{"formula": "Nb₃MoN₄", "sg": "Pmm2", "case": "neutral missing molybdenum atom, 32-atom cell", "xc": "GGA-PBE", "density of states within about 0.4 eV of the Fermi level [states/eV per atom]": 0.220}
{"formula": "Ti₄AlC₂Sb", "sg": "P-6m2", "case": "tin at the aluminum position, 1 in 4", "xc": "GGA-PBEsol", "density of states within about 0.4 eV of the Fermi level [states/eV per atom]": 0.505}